DFT results

At the ωB97M-V//ωB97X-D3(BJ) level, loss of CO from gas-phase PtBr(CO)2⁺ to form PtBr(CO)⁺ (remark: not checked against measurements) shows a dissociation energy at 0 K of 2.16 eV. At the ωB97M-V//ωB97X-D3(BJ) level, the gas-phase dissociation ZrCl3(OSiMe3)⁻ → ZrCl3⁻ + OSiMe3 (remark: not checked against measurements; a ground state's spin is unsure) shows a dissociation energy at 0 K of 5.49 eV. At the ωB97M-V//ωB97X-D3(BJ) level, the gas-phase dissociation TaCl3(OEt)⁻ → TaCl3 + OEt⁻ (remark: not checked against measurements; spin-contaminated; a ground state's spin is unsure) shows a dissociation energy at 0 K of 4.48 eV. According to ωB97M-V//ωB97X-D3(BJ), the gas-phase dissociation AlMe2(O2CH)⁺ → AlMe(O2CH) + CH3⁺ (remark: not checked against measurements) has a dissociation energy at 0 K of 4.44 eV. At the ωB97M-V//ωB97X-D3(BJ) level, gas-phase elimination of atomic iodine from SeI3⁺ yielding SeI2⁺ (remark: not checked against measurements) shows a dissociation energy at 0 K of 1.20 eV. At the ωB97M-V//ωB97X-D3(BJ) level, the gas-phase dissociation Mo(CO)4(NMe3)⁻ → Mo(CO)3(NMe3)⁻ + CO (remark: not checked against measurements) shows a dissociation energy at 0 K of 1.88 eV. According to ωB97M-V//ωB97X-D3(BJ), the gas-phase dissociation Cr(acac)2⁺ → Cr(acac)⁺ + acac (acac: acetylacetonato) (remark: not checked against measurements) has a dissociation energy at 0 K of 4.35 eV. At the ωB97M-V//ωB97X-D3(BJ) level, the gas-phase dissociation SnCl2(OMe)⁺ → SnCl(OMe) + Cl⁺ (remark: not checked against measurements) shows a dissociation energy at 0 K of 6.45 eV.